Computed values

Formula & Symmetry & Case & Theory & Result \\
\hline
Sn2SSe & - & sheet & DFT-PBE & average nearest-neighbour interatomic distance 2.657 Å; thickness between the outermost atoms 2.814 Å; unit-cell edge length a 4.170 Å; average Sn-site bond length (3 nearest neighbors) 2.757 Å \\
HfTi3O8 & P-4m2 & +1% biaxial strain in the (100) plane, other dimensions held & DFT-PBEsol & average nearest-neighbour interatomic distance 1.970 Å; minimum first-shell distance around Hf 2.004 Å; longest Hf–neighbour distance in the first coordination sphere 2.173 Å \\
trigonal tellurium & - & uniaxial [11-20] strain of +1.6%, laterally clamped & PBE+D3(BJ) & average nearest-neighbour interatomic distance 2.912 Å; minimum first-shell distance around Te 2.912 Å; longest Te–neighbour distance in the first coordination sphere 2.917 Å \\
rhombohedral In5NAs4 & R3m & +6.75% [0001]/[1-100] shear strain & DFT-r2SCAN & average nearest-neighbour interatomic distance 2.488 Å; minimum first-shell distance around In 2.163 Å; longest In–neighbour distance in the first coordination sphere 2.645 Å \\